Relaxed structures from a DFT study of N on C's site at the Si core of the basal 90° Shockley partial in SiC (P63mc)

They can include metastable forms and reference structures, such as a clean host or a free molecule. Learned potentials proposed many of the starting structures, and made any amorphous part.

The defect in the dipole's cell (C447NSi448, charge +1), relaxed in r2SCAN:
896
Lattice="19.5304 -20.1947 -1.4829 17.7455 20.1947 1.5496 0 0 12.3107" pbc="T T T"
C 7.014 -2.979 -0.084
Si 5.336 -2.252 -0.101
C 19.098 -17.97 -0.024
Si 20.899 -17.344 -0.028
C 15.683 -15.43 0
C 20.98 -15.449 -0.006
Si 17.459 -14.802 0
Si 22.774 -14.825 -0.002
C 17.496 -12.909 0.017
C 22.814 -12.917 0.023
Si 15.733 -12.28 0.019
Si 21.042 -12.282 0.022
Si 26.389 -12.315 0.045
C 10.429 -10.421 0.028
C 15.736 -10.4 0.034
C 21.056 -10.383 0.038
C 26.402 -10.395 0.05
Si 13.963 -9.783 0.036
Si 19.276 -9.756 0.04
Si 24.623 -9.744 0.046
C 8.651 -7.953 0.007
Si 10.424 -7.358 0.039
C 31.827 -5.328 0.031
Si 6.939 -4.852 -0.032
Si 28.242 -4.646 0.043
C 33.746 -2.817 0.004
C 28.301 -2.724 0.026
Si 31.983 -2.165 -0.004
C 13.945 -7.904 0.052
C 19.26 -7.857 0.056
C 24.626 -7.822 0.057
C 29.982 -7.837 0.051
Si 15.7 -7.26 0.058
Si 21.032 -7.221 0.059
Si 26.412 -7.185 0.06
C 10.417 -5.51 0.061
C 15.651 -5.375 0.079
C 20.984 -5.326 0.074
C 26.419 -5.257 0.072
Si 12.143 -4.821 0.082
Si 17.398 -4.725 0.08
Si 22.752 -4.673 0.078
C 12.087 -2.936 0.127
C 17.283 -2.832 0.099
C 22.637 -2.779 0.098
Si 15.483 -2.218 0.114
Si 20.796 -2.173 0.096
Si 26.509 -2.132 0.118
C 15.253 -0.334 0.141
C 20.562 -0.291 0.11
Si 18.755 0.33 0.112
Si 10.323 -2.409 0.154
N 27.058 -0.21 0.226
Si 13.424 0.278 0.191
C 9.898 -0.575 0.449
C 8.31 -0.559 1.1
C 4.44 -2.874 1.45
Si 7.893 -2.391 1.442
C 2.93 -0.316 1.418
C 29.694 -0.244 1.433
Si 4.759 0.294 1.369
C 4.935 2.185 1.433
Si 6.775 2.768 1.439
Si 18.245 -17.332 1.52
C 23.654 -15.469 1.533
C 18.325 -15.44 1.536
Si 14.834 -14.774 1.543
Si 20.109 -14.809 1.537
Si 7.77 -7.349 1.54
C 7.784 -5.494 1.522
Si 2.717 -2.212 1.455
Si 34.68 -2.19 1.539
C 34.877 -0.294 1.507
Si 36.684 0.333 1.512
Si 31.453 0.37 1.492
C 31.582 2.261 1.532
Si 33.359 2.878 1.533
C 6.817 4.677 1.494
C 12.21 9.773 1.55
Si 10.434 10.428 1.543
C 15.804 12.308 1.532
C 21.102 12.287 1.535
Si 17.588 12.932 1.529
Si 22.875 12.89 1.536
Si 12.251 12.962 1.529
C 17.65 14.825 1.51
C 22.912 14.765 1.513
Si 14.112 15.478 1.509
Si 19.441 15.454 1.504
C 19.558 17.351 1.474
Si 17.816 17.996 1.478
C 14.857 -12.895 1.558
C 20.151 -12.909 1.557
C 25.487 -12.943 1.576
Si 13.09 -12.275 1.56
Si 18.382 -12.28 1.559
Si 23.713 -12.292 1.567
C 13.088 -10.41 1.572
C 18.391 -10.391 1.575
C 23.729 -10.383 1.581
Si 11.314 -9.809 1.57
Si 16.615 -9.765 1.577
Si 27.295 -9.752 1.593
Si 21.948 -9.746 1.581
C 11.305 -7.948 1.578
C 16.594 -7.875 1.594
C 21.942 -7.835 1.594
C 27.306 -7.821 1.598
Si 13.057 -7.3 1.593
Si 18.358 -7.239 1.597
Si 23.723 -7.194 1.597
Si 29.097 -7.194 1.597
C 13.024 -5.427 1.617
C 18.305 -5.351 1.615
C 23.698 -5.279 1.607
C 29.124 -5.269 1.593
Si 9.546 -4.918 1.601
Si 14.757 -4.753 1.623
Si 20.063 -4.706 1.616
Si 30.955 -4.688 1.577
Si 25.486 -4.621 1.601
C 19.944 -2.813 1.631
C 31.048 -2.79 1.559
C 25.446 -2.662 1.602
Si 18.129 -2.198 1.638
Si 23.54 -2.117 1.603
Si 29.284 -2.107 1.556
C 23.309 -0.237 1.605
Si 21.438 0.362 1.626
C 10.507 2.084 1.646
C 15.932 2.203 1.64
C 21.233 2.245 1.625
C 26.41 2.356 1.633
Si 12.299 2.768 1.642
Si 17.69 2.842 1.627
Si 22.949 2.923 1.636
Si 28.156 3.011 1.562
C 12.233 4.671 1.6
C 17.608 4.73 1.602
C 22.905 4.793 1.612
C 28.169 4.854 1.559
Si 8.624 5.285 1.559
Si 14.016 5.33 1.597
Si 19.37 5.374 1.599
Si 24.652 5.444 1.604
Si 29.941 5.441 1.559
C 8.635 7.218 1.554
C 13.991 7.238 1.575
C 19.336 7.264 1.58
C 24.639 7.308 1.583
C 29.949 7.309 1.569
Si 12.204 7.86 1.567
Si 17.555 7.883 1.575
Si 22.864 7.904 1.58
Si 28.177 7.918 1.571
C 17.551 9.773 1.556
C 22.856 9.772 1.563
Si 15.777 10.406 1.55
Si 21.088 10.403 1.556
Si 26.398 10.38 1.568
C 9.561 -3.088 1.665
C 14.655 -2.861 1.652
Si 12.87 -2.262 1.675
C 17.917 -0.314 1.652
Si 16.101 0.31 1.671
C 12.576 -0.379 1.757
Si 10.703 0.184 1.889
Si 26.799 0.573 1.944
Si 7.492 0.207 2.748
C 5.619 -0.358 2.879
Si 28.914 0.564 2.913
Si 6.939 -4.851 3.046
C 7.014 -2.978 2.994
Si 5.336 -2.252 2.976
C 32.268 -0.275 3.031
Si 2.073 0.323 2.967
C 7.682 2.105 2.968
C 2.237 2.215 2.989
Si 4.053 2.828 2.98
Si 5.928 5.333 3.034
C 20.293 14.81 3.048
Si 22.075 15.424 3.043
Si 16.787 15.464 3.046
C 16.903 17.362 3.023
C 19.1 -17.969 3.057
Si 20.899 -17.343 3.051
C 15.687 -15.426 3.078
C 20.98 -15.448 3.072
Si 17.462 -14.8 3.079
Si 22.774 -14.824 3.076
C 17.499 -12.907 3.096
C 22.814 -12.917 3.1
Si 15.736 -12.276 3.099
Si 21.042 -12.282 3.099
Si 26.388 -12.315 3.123
C 10.428 -10.419 3.106
C 15.737 -10.397 3.114
C 21.056 -10.384 3.115
C 26.401 -10.395 3.128
Si 13.964 -9.781 3.115
Si 19.276 -9.755 3.118
Si 24.623 -9.744 3.123
C 8.651 -7.952 3.085
C 13.945 -7.903 3.13
C 19.26 -7.857 3.133
C 24.624 -7.821 3.134
C 29.984 -7.838 3.135
Si 10.423 -7.358 3.117
Si 15.701 -7.26 3.136
Si 21.033 -7.221 3.136
Si 26.407 -7.175 3.135
C 10.416 -5.51 3.139
C 20.988 -5.324 3.148
C 31.831 -5.331 3.118
C 26.398 -5.24 3.144
Si 22.759 -4.673 3.147
Si 28.203 -4.592 3.121
C 22.664 -2.77 3.148
C 33.758 -2.821 3.088
C 28.204 -2.613 3.097
Si 32 -2.164 3.085
Si 34.054 0.345 3.054
C 34.205 2.236 3.069
C 29.026 2.413 3.082
Si 9.541 2.691 3.137
Si 30.78 2.954 3.078
C 9.525 4.625 3.116
C 14.931 4.71 3.142
C 20.267 4.746 3.142
C 25.541 4.827 3.136
C 30.815 4.82 3.091
Si 11.317 5.294 3.129
Si 16.703 5.356 3.137
Si 22.017 5.402 3.145
Si 27.295 5.465 3.107
C 11.309 7.218 3.108
C 16.669 7.254 3.116
C 21.99 7.281 3.123
C 27.292 7.323 3.108
Si 9.53 7.861 3.093
Si 14.883 7.871 3.111
Si 20.214 7.893 3.116
Si 25.518 7.917 3.117
C 9.54 9.785 3.083
C 14.884 9.771 3.092
C 20.207 9.774 3.097
C 25.512 9.774 3.109
Si 13.108 10.41 3.087
Si 18.438 10.407 3.091
Si 23.739 10.39 3.1
C 13.133 12.322 3.072
C 18.46 12.302 3.072
C 23.742 12.262 3.081
Si 14.926 12.94 3.069
Si 20.237 12.921 3.07
C 14.985 14.837 3.051
C 15.651 -5.376 3.157
Si 12.143 -4.821 3.16
Si 17.398 -4.726 3.157
C 12.087 -2.936 3.205
C 17.282 -2.834 3.175
Si 10.323 -2.409 3.232
Si 15.483 -2.219 3.191
Si 20.815 -2.177 3.16
Si 26.268 -2.077 3.202
C 15.253 -0.335 3.217
C 20.607 -0.294 3.168
Si 18.777 0.329 3.177
Si 24.071 0.39 3.2
C 13.241 2.17 3.193
C 18.598 2.22 3.167
C 23.855 2.274 3.164
Si 15.012 2.818 3.174
Si 20.343 2.861 3.164
Si 25.555 2.97 3.178
C 25.871 -0.23 3.311
Si 13.424 0.277 3.268
C 9.897 -0.575 3.527
C 8.31 -0.559 4.178
Si 4.758 0.294 4.447
C 4.44 -2.874 4.528
Si 7.893 -2.391 4.519
Si 2.717 -2.212 4.534
C 2.929 -0.316 4.498
C 29.654 -0.202 4.458
C 4.935 2.185 4.511
Si 6.775 2.768 4.517
C 18.005 19.892 4.534
Si 18.242 -17.332 4.599
C 23.653 -15.469 4.611
C 18.324 -15.441 4.615
Si 14.83 -14.779 4.619
Si 20.108 -14.81 4.616
C 14.855 -12.897 4.635
C 20.151 -12.91 4.635
Si 13.09 -12.275 4.639
Si 18.383 -12.281 4.638
Si 23.712 -12.292 4.644
Si 11.313 -9.81 4.649
Si 7.77 -7.349 4.617
C 7.784 -5.494 4.6
C 31.017 -2.769 4.626
Si 34.684 -2.189 4.621
Si 29.234 -2.061 4.607
C 34.887 -0.294 4.597
Si 36.688 0.334 4.596
Si 31.438 0.382 4.552
C 31.59 2.271 4.607
Si 33.364 2.882 4.612
Si 28.165 3.025 4.631
C 6.817 4.677 4.572
C 28.174 4.868 4.636
Si 8.624 5.285 4.637
Si 29.946 5.451 4.634
C 8.635 7.218 4.631
C 29.952 7.317 4.647
Si 12.203 7.86 4.645
Si 28.178 7.919 4.65
C 12.21 9.773 4.628
C 17.551 9.773 4.634
C 22.858 9.771 4.641
Si 10.435 10.428 4.623
Si 15.778 10.406 4.629
Si 21.089 10.402 4.633
Si 26.398 10.381 4.647
C 15.804 12.308 4.611
C 21.103 12.287 4.613
Si 17.589 12.932 4.608
Si 22.875 12.89 4.614
Si 12.253 12.961 4.612
C 17.65 14.825 4.588
C 22.912 14.766 4.591
Si 14.116 15.476 4.591
Si 19.441 15.454 4.582
C 19.559 17.351 4.552
Si 17.817 17.996 4.557
C 25.487 -12.943 4.654
C 13.088 -10.41 4.651
C 18.391 -10.391 4.653
C 23.728 -10.384 4.658
Si 16.615 -9.765 4.656
Si 21.945 -9.75 4.658
Si 27.294 -9.748 4.669
C 11.305 -7.949 4.657
C 16.594 -7.875 4.672
C 21.936 -7.843 4.672
C 27.302 -7.814 4.673
Si 13.057 -7.301 4.671
Si 18.358 -7.24 4.675
Si 23.713 -7.203 4.675
Si 29.089 -7.18 4.669
C 13.024 -5.427 4.695
C 18.306 -5.351 4.691
C 23.678 -5.299 4.686
C 29.107 -5.243 4.661
Si 9.546 -4.918 4.679
Si 14.757 -4.754 4.7
Si 20.065 -4.707 4.69
Si 30.94 -4.671 4.651
Si 25.458 -4.641 4.697
C 9.561 -3.088 4.742
C 14.655 -2.861 4.729
C 19.951 -2.813 4.699
C 25.371 -2.739 4.723
Si 18.134 -2.199 4.71
Si 23.504 -2.144 4.709
C 17.926 -0.314 4.717
C 23.241 -0.266 4.731
Si 16.105 0.31 4.742
Si 21.426 0.349 4.718
C 10.506 2.084 4.723
C 15.932 2.202 4.716
C 21.242 2.237 4.702
C 26.426 2.387 4.715
Si 12.299 2.768 4.719
Si 17.691 2.841 4.702
Si 22.975 2.886 4.704
C 12.233 4.671 4.677
C 17.608 4.729 4.679
C 22.914 4.768 4.68
Si 14.016 5.33 4.675
Si 19.369 5.372 4.675
Si 24.657 5.434 4.676
C 13.99 7.238 4.653
C 19.335 7.263 4.657
C 24.641 7.301 4.658
Si 17.555 7.883 4.652
Si 22.866 7.902 4.657
Si 12.87 -2.262 4.753
C 12.575 -0.379 4.833
Si 26.637 0.546 4.949
Si 10.703 0.184 4.966
Si 7.492 0.207 5.826
Si 28.833 0.544 5.935
C 5.62 -0.358 5.957
Si 2.072 0.323 6.048
C 7.682 2.105 6.046
C 19.095 -17.97 6.136
Si 20.897 -17.344 6.13
Si 6.939 -4.852 6.124
C 7.014 -2.979 6.072
Si 5.336 -2.252 6.054
C 32.24 -0.269 6.105
Si 34.038 0.347 6.131
C 2.237 2.215 6.068
C 34.201 2.237 6.149
Si 4.053 2.828 6.059
Si 30.763 2.94 6.149
Si 5.928 5.333 6.112
C 18.461 12.301 6.15
Si 14.927 12.94 6.148
Si 20.238 12.921 6.148
C 14.986 14.836 6.132
C 20.294 14.809 6.126
Si 22.075 15.424 6.121
Si 16.788 15.464 6.125
C 16.905 17.361 6.103
C 15.681 -15.429 6.156
C 20.979 -15.449 6.151
Si 17.457 -14.802 6.157
Si 22.773 -14.825 6.155
C 17.497 -12.909 6.174
C 22.814 -12.918 6.178
Si 15.734 -12.279 6.177
Si 21.041 -12.284 6.178
Si 26.388 -12.314 6.2
C 10.428 -10.423 6.186
C 15.737 -10.4 6.192
C 21.055 -10.387 6.194
C 26.401 -10.393 6.205
Si 13.963 -9.783 6.194
Si 19.274 -9.758 6.196
Si 24.622 -9.745 6.201
C 8.651 -7.954 6.162
C 13.945 -7.904 6.208
C 19.256 -7.86 6.212
C 24.621 -7.824 6.212
C 29.979 -7.831 6.208
Si 10.423 -7.359 6.195
Si 15.701 -7.26 6.214
Si 21.028 -7.226 6.214
Si 26.405 -7.177 6.216
C 10.417 -5.51 6.217
C 15.652 -5.376 6.235
C 20.978 -5.333 6.228
C 26.392 -5.253 6.228
C 31.823 -5.324 6.191
Si 12.143 -4.821 6.237
Si 17.4 -4.726 6.234
Si 22.746 -4.687 6.229
Si 28.19 -4.583 6.195
C 17.286 -2.833 6.25
C 22.631 -2.791 6.242
C 33.745 -2.816 6.162
C 28.179 -2.605 6.169
Si 20.798 -2.181 6.244
Si 31.98 -2.158 6.155
C 20.571 -0.298 6.246
C 18.596 2.219 6.242
C 23.855 2.267 6.248
C 28.999 2.389 6.15
Si 9.541 2.691 6.215
Si 20.343 2.86 6.235
C 9.525 4.625 6.194
C 14.93 4.71 6.218
C 20.267 4.744 6.216
C 25.539 4.83 6.217
C 30.807 4.811 6.167
Si 11.317 5.294 6.207
Si 16.702 5.356 6.213
Si 22.021 5.391 6.214
Si 27.294 5.465 6.184
C 11.309 7.218 6.186
C 16.668 7.253 6.193
C 21.992 7.274 6.197
C 27.292 7.323 6.188
Si 9.529 7.862 6.171
Si 14.882 7.871 6.189
Si 20.216 7.89 6.192
Si 25.518 7.913 6.195
C 9.538 9.785 6.161
C 14.884 9.77 6.17
C 20.208 9.772 6.175
C 25.511 9.772 6.186
Si 13.108 10.41 6.166
Si 18.439 10.406 6.169
Si 23.739 10.39 6.177
C 13.134 12.321 6.152
C 23.742 12.262 6.158
C 12.087 -2.936 6.283
Si 10.323 -2.409 6.309
Si 15.485 -2.219 6.267
Si 26.234 -2.075 6.277
C 15.253 -0.335 6.29
Si 13.424 0.277 6.343
Si 18.761 0.327 6.254
Si 24.036 0.379 6.301
C 13.24 2.169 6.269
Si 15.011 2.818 6.25
Si 25.557 2.973 6.251
C 25.829 -0.22 6.438
C 9.898 -0.575 6.605
C 8.31 -0.559 7.255
C 29.601 -0.203 7.521
Si 4.76 0.294 7.525
C 4.441 -2.874 7.606
Si 7.893 -2.391 7.597
Si 2.718 -2.212 7.612
C 2.931 -0.316 7.575
Si 31.393 0.381 7.621
C 4.935 2.185 7.588
Si 6.775 2.768 7.594
C 6.817 4.677 7.649
C 19.559 17.351 7.631
Si 17.817 17.996 7.636
C 18.004 19.893 7.618
Si 18.235 -17.335 7.677
C 23.654 -15.469 7.689
C 18.319 -15.443 7.693
Si 14.822 -14.786 7.697
Si 20.105 -14.811 7.694
C 14.851 -12.903 7.713
C 20.149 -12.911 7.713
C 25.487 -12.944 7.731
Si 13.086 -12.283 7.717
Si 18.38 -12.283 7.716
Si 23.712 -12.293 7.722
C 13.087 -10.415 7.73
C 18.39 -10.393 7.732
C 23.728 -10.384 7.736
Si 11.314 -9.811 7.726
Si 16.615 -9.767 7.735
Si 21.945 -9.751 7.736
Si 27.293 -9.748 7.748
C 11.305 -7.95 7.734
Si 7.77 -7.35 7.695
Si 13.057 -7.301 7.749
Si 29.087 -7.179 7.744
C 7.784 -5.495 7.677
C 29.102 -5.242 7.734
Si 30.934 -4.67 7.724
C 31.003 -2.768 7.7
Si 34.674 -2.188 7.696
Si 29.215 -2.063 7.674
C 34.865 -0.293 7.679
Si 36.677 0.334 7.676
C 31.573 2.267 7.683
Si 33.351 2.878 7.688
Si 28.151 3.012 7.706
C 28.17 4.857 7.715
Si 8.624 5.285 7.715
Si 19.368 5.373 7.75
Si 29.941 5.443 7.71
C 8.634 7.218 7.709
C 13.99 7.238 7.73
C 19.335 7.264 7.732
C 24.64 7.299 7.738
C 29.95 7.311 7.724
Si 12.203 7.86 7.723
Si 17.555 7.883 7.729
Si 22.866 7.901 7.732
Si 28.177 7.914 7.73
C 12.208 9.774 7.706
C 17.551 9.773 7.711
C 22.858 9.77 7.717
Si 10.432 10.432 7.699
Si 15.778 10.406 7.706
Si 21.09 10.401 7.71
Si 26.398 10.379 7.724
C 15.805 12.308 7.689
C 21.103 12.286 7.69
Si 17.589 12.932 7.686
Si 22.875 12.89 7.692
Si 12.25 12.966 7.687
C 17.651 14.825 7.667
C 22.912 14.765 7.668
Si 14.11 15.479 7.666
Si 19.441 15.454 7.66
C 16.593 -7.876 7.751
C 21.934 -7.845 7.75
C 27.3 -7.815 7.754
Si 18.357 -7.241 7.754
Si 23.712 -7.205 7.753
C 13.024 -5.427 7.772
C 18.304 -5.352 7.771
C 23.673 -5.303 7.768
Si 9.546 -4.918 7.757
Si 14.758 -4.753 7.778
Si 20.062 -4.709 7.771
Si 25.452 -4.644 7.776
C 9.561 -3.088 7.82
C 14.657 -2.86 7.806
C 19.944 -2.816 7.784
C 25.354 -2.743 7.81
Si 12.871 -2.261 7.83
Si 18.128 -2.198 7.79
Si 23.485 -2.152 7.789
C 17.907 -0.314 7.794
C 23.179 -0.277 7.802
Si 16.097 0.31 7.819
Si 21.383 0.347 7.791
C 10.507 2.084 7.801
C 15.928 2.203 7.792
C 21.23 2.238 7.777
C 26.41 2.388 7.799
Si 12.299 2.768 7.797
Si 17.687 2.842 7.777
Si 22.964 2.889 7.776
C 12.233 4.671 7.755
C 17.606 4.73 7.755
C 22.909 4.769 7.756
Si 14.016 5.33 7.752
Si 24.655 5.43 7.754
C 12.578 -0.379 7.911
Si 10.704 0.184 8.043
Si 26.582 0.547 8.05
Si 7.493 0.207 8.903
C 5.62 -0.359 9.034
Si 28.763 0.527 9.007
C 7.015 -2.979 9.149
Si 5.337 -2.252 9.132
Si 2.073 0.322 9.123
C 7.683 2.105 9.123
C 2.237 2.214 9.145
Si 4.053 2.827 9.136
C 19.096 -17.971 9.21
Si 20.897 -17.344 9.206
C 15.674 -15.435 9.234
C 20.979 -15.45 9.228
Si 17.453 -14.805 9.235
Si 22.773 -14.825 9.232
C 8.651 -7.954 9.24
Si 6.939 -4.852 9.201
C 33.738 -2.813 9.237
C 28.173 -2.615 9.245
Si 31.97 -2.162 9.227
C 32.182 -0.269 9.192
Si 34.01 0.347 9.213
C 34.187 2.234 9.228
C 28.982 2.365 9.228
Si 30.744 2.929 9.225
C 30.797 4.8 9.245
Si 5.928 5.333 9.19
Si 9.529 7.861 9.248
C 9.537 9.785 9.237
C 14.884 9.771 9.248
Si 13.108 10.411 9.242
Si 18.438 10.407 9.247
C 13.133 12.323 9.227
C 18.461 12.302 9.227
C 23.743 12.26 9.236
Si 14.926 12.941 9.224
Si 20.238 12.921 9.225
C 14.984 14.838 9.207
C 20.294 14.809 9.203
Si 22.075 15.424 9.199
Si 16.786 15.465 9.201
C 16.899 17.364 9.179
C 17.494 -12.911 9.252
C 22.813 -12.918 9.256
Si 15.73 -12.283 9.255
Si 21.041 -12.283 9.256
Si 26.388 -12.315 9.277
C 10.429 -10.423 9.261
C 15.736 -10.403 9.27
C 21.055 -10.385 9.272
C 26.4 -10.395 9.282
Si 13.963 -9.784 9.27
Si 19.275 -9.757 9.274
Si 24.622 -9.745 9.279
C 13.945 -7.905 9.286
C 19.258 -7.859 9.29
C 24.622 -7.823 9.291
C 29.982 -7.838 9.279
Si 10.424 -7.359 9.272
Si 15.7 -7.26 9.292
Si 21.03 -7.223 9.292
Si 26.404 -7.177 9.297
C 10.417 -5.51 9.294
C 15.651 -5.375 9.313
C 20.981 -5.329 9.308
C 31.824 -5.325 9.263
C 26.391 -5.245 9.312
Si 12.143 -4.821 9.315
Si 17.398 -4.725 9.313
Si 22.751 -4.681 9.312
Si 28.189 -4.591 9.269
C 17.283 -2.832 9.331
C 22.64 -2.785 9.336
Si 15.484 -2.218 9.346
Si 20.792 -2.176 9.327
Si 26.224 -2.069 9.347
C 20.532 -0.296 9.32
Si 18.741 0.328 9.33
Si 23.946 0.373 9.349
C 13.24 2.17 9.348
C 18.586 2.221 9.318
C 23.831 2.269 9.327
Si 9.542 2.691 9.292
Si 15.011 2.818 9.329
Si 20.33 2.864 9.308
Si 25.541 2.962 9.331
C 9.525 4.625 9.272
C 14.931 4.71 9.296
C 20.263 4.748 9.291
C 25.533 4.82 9.303
Si 11.317 5.294 9.285
Si 16.702 5.356 9.291
Si 22.013 5.403 9.284
Si 27.293 5.445 9.268
C 11.309 7.218 9.263
C 16.669 7.254 9.271
C 21.989 7.281 9.271
C 27.292 7.308 9.269
Si 14.883 7.871 9.266
Si 20.213 7.893 9.268
Si 25.519 7.91 9.273
C 20.207 9.773 9.252
C 25.513 9.77 9.264
Si 23.739 10.388 9.254
C 12.088 -2.936 9.36
Si 10.324 -2.409 9.387
C 15.253 -0.333 9.372
Si 13.425 0.278 9.423
C 25.743 -0.231 9.523
C 9.898 -0.575 9.682
C 8.311 -0.559 10.333
Si 4.76 0.294 10.602
C 4.44 -2.874 10.683
Si 7.894 -2.391 10.674
Si 2.717 -2.212 10.688
Si 29.222 -2.103 10.749
C 2.931 -0.317 10.652
C 34.872 -0.295 10.742
C 29.442 -0.21 10.654
Si 36.68 0.333 10.746
Si 31.344 0.384 10.718
C 4.935 2.185 10.666
Si 6.776 2.768 10.672
C 6.817 4.677 10.727
C 17.65 14.825 10.743
C 22.913 14.765 10.746
Si 14.108 15.481 10.741
Si 19.441 15.454 10.737
C 19.558 17.351 10.707
Si 17.815 17.996 10.712
C 18.005 19.892 10.691
Si 18.239 -17.334 10.752
C 23.654 -15.469 10.766
C 18.322 -15.443 10.769
Si 14.816 -14.795 10.776
Si 20.106 -14.811 10.77
C 14.846 -12.909 10.791
C 20.149 -12.91 10.79
C 25.487 -12.944 10.809
Si 13.085 -12.282 10.792
Si 18.381 -12.282 10.792
Si 23.712 -12.292 10.8
C 13.086 -10.415 10.804
C 18.391 -10.392 10.809
C 23.729 -10.384 10.814
Si 11.313 -9.811 10.803
Si 16.615 -9.766 10.811
Si 27.295 -9.752 10.824
Si 21.948 -9.747 10.814
C 11.305 -7.949 10.811
C 16.594 -7.875 10.828
C 21.94 -7.837 10.828
C 27.304 -7.822 10.828
Si 7.77 -7.35 10.772
Si 13.057 -7.3 10.826
Si 18.358 -7.239 10.831
Si 23.721 -7.196 10.832
Si 29.094 -7.193 10.815
C 7.784 -5.495 10.755
C 13.024 -5.427 10.85
C 18.304 -5.35 10.849
C 23.691 -5.281 10.849
C 29.116 -5.268 10.8
Si 9.546 -4.918 10.834
Si 20.062 -4.706 10.85
Si 30.941 -4.678 10.799
C 31.011 -2.768 10.773
Si 34.675 -2.189 10.77
C 21.213 2.245 10.85
C 31.551 2.26 10.765
Si 22.933 2.929 10.841
Si 28.134 2.942 10.794
Si 33.341 2.873 10.768
C 12.234 4.671 10.833
C 17.607 4.73 10.834
C 22.898 4.795 10.825
C 28.159 4.809 10.801
Si 8.624 5.285 10.792
Si 14.016 5.33 10.83
Si 19.369 5.374 10.829
Si 24.649 5.439 10.832
Si 29.929 5.422 10.79
C 8.635 7.218 10.786
C 13.991 7.238 10.808
C 19.336 7.265 10.811
C 24.638 7.304 10.815
C 29.944 7.296 10.803
Si 12.204 7.859 10.8
Si 17.555 7.883 10.807
Si 22.863 7.902 10.81
Si 28.176 7.914 10.805
C 12.209 9.773 10.782
C 17.551 9.773 10.789
C 22.857 9.771 10.795
Si 10.434 10.429 10.773
Si 15.778 10.406 10.783
Si 21.089 10.402 10.788
Si 26.399 10.379 10.801
C 15.804 12.308 10.765
C 21.103 12.287 10.768
Si 17.589 12.933 10.762
Si 22.875 12.889 10.769
Si 12.25 12.965 10.762
Si 14.757 -4.753 10.856
Si 25.477 -4.624 10.87
C 9.561 -3.088 10.897
C 14.656 -2.86 10.884
C 19.942 -2.811 10.867
C 25.422 -2.67 10.936
Si 12.87 -2.261 10.908
Si 18.127 -2.196 10.872
Si 23.486 -2.119 10.884
C 17.913 -0.311 10.883
C 23.095 -0.262 10.861
Si 16.099 0.311 10.902
Si 21.343 0.352 10.859
C 10.507 2.084 10.879
C 15.929 2.203 10.872
C 26.388 2.331 10.896
Si 12.299 2.768 10.875
Si 17.688 2.842 10.858
C 12.577 -0.379 10.99
Si 10.704 0.184 11.122
Si 26.024 0.535 11.218
Si 7.492 0.207 11.981
C 5.62 -0.359 12.112
C 32.22 -0.273 12.244
Si 2.073 0.322 12.199
C 7.683 2.105 12.201
C 2.237 2.214 12.221
Si 4.053 2.828 12.213
Si 34.03 0.344 12.274
Si 28.824 0.417 12.272
Si 23.952 0.522 12.309
C 34.194 2.234 12.3
C 28.948 2.287 12.333
Si 30.732 2.9 12.316
C 9.525 4.625 12.349
C 30.785 4.779 12.328
Si 5.928 5.333 12.267
Si 27.294 5.457 12.338
C 11.31 7.217 12.341
C 16.669 7.254 12.349
C 27.293 7.317 12.342
Si 9.53 7.861 12.326
Si 14.883 7.871 12.344
Si 20.214 7.893 12.348
Si 25.518 7.914 12.35
C 9.539 9.784 12.314
C 14.884 9.77 12.325
C 20.207 9.774 12.33
C 25.512 9.772 12.341
Si 13.108 10.41 12.319
Si 18.438 10.407 12.324
Si 23.739 10.389 12.332
C 13.133 12.322 12.303
C 18.46 12.302 12.305
C 23.742 12.261 12.313
Si 14.926 12.941 12.301
Si 20.237 12.921 12.303
C 14.983 14.838 12.283
C 20.294 14.809 12.281
Si 22.075 15.424 12.276
Si 16.786 15.465 12.278
C 16.899 17.363 12.255
C 13.241 2.17 12.426
C 18.591 2.221 12.401
C 23.788 2.375 12.394
Si 9.542 2.691 12.37
Si 15.012 2.818 12.408
Si 20.336 2.866 12.393
Si 25.53 2.994 12.416
C 14.931 4.71 12.375
C 20.265 4.749 12.374
C 25.535 4.841 12.379
Si 11.317 5.294 12.362
Si 16.703 5.356 12.37
Si 22.015 5.402 12.372
C 21.99 7.281 12.353
C 18.005 19.892 13.765
